compound & symmetry & system & theory & remark & result \\
\hline
molybdenum phosphide & No. 187 & substrate-free layer, 1.13 nm thick, parallel to the (11$\bar{2}$0) plane, 7 atomic planes, ordered array of 5.6 F adatoms per nm² on the upper surface, at 300 K, current flow in the [0001] direction, resolved by projecting onto atom-centered spheres & DFT-r2SCAN & magnetic here, unlike the bulk, perhaps spuriously; functionals differ widely on its moments & relative contribution of atomic layer 6 from the top (molybdenum and phosphorus) to the ballistic conductance 9.7 %; relative contribution of atomic layer 7 from the top (molybdenum and phosphorus) to the ballistic conductance 14.8 % \\
adsorbed Ni(CO)$_{4}$ splitting into adsorbed Ni(CO)$_{3}$ and adsorbed CO on the Si-terminated (111) facet of NiSi$_{2}$, precovered with 5.2 CO nm⁻² & - & simulation cell of 1.15 nm² in the surface plane & harmonic transition-state theory on RPBE//rev-vdW-DF2 & the surface itself rearranges; any barrier to entering the layer is left out; may be too fast, as any rise to the separated fragments isn't counted & log10 of the unblocked reaction probability per gas-surface encounter at 300 °C (no blocking by the layer) -19.7 \\
MgO & Fm-3m & Mn on Mg's site, charge +1, spin 2, about D4h symmetry, nucleus: Mg with 6 O at 2.07 to 2.12 Å, 2.99 Å from the atom with the most spin, mean of 4 alike & r2SCAN on HSE06 geometries & the isotropic part lacks core polarization & isotropic hyperfine constant a(²⁵Mg) -0.35 MHz; anisotropic ²⁵Mg hyperfine coupling constant b (A∥ = a + 2b) -0.18 MHz \\
bare Pt(111) & - & ordered monolayer of the phosphonic acid C6H6F9O3P (R-PO(OH)2 → RPO3H* + ½ H2, R = 1H,1H,2H,2H-perfluorohexyl), 2.5 molecules per nm², 1 per cell & optB88-vdW on rev-vdW-DF2 geometries & this kind of calculation missed its lab check; such changes were mostly too negative; noisy by about 0.05 eV & coating-induced work function change -0.18 eV \\